Calculated properties

Task: estimate the PBEsol result for TiN in Immm.
Answer: a 2.973 angstrom, unit-cell edge length b 2.975 angstrom, c lattice constant 4.207 angstrom, volumetric mass density 5.523 g/cm^3, mean nearest-neighbour distance 2.103 angstrom and mean separation ⟨d⟩ between titanium and its 6 closest neighbors 2.103 angstrom
In the lab, TiN (cubic, Fm-3m) shows a density of 5.44 g/cm³ (theoretical density).

Task: estimate the LDA result for CdHgSeTe in P3m1.
Answer: a 4.419 angstrom and c lattice constant 7.232 angstrom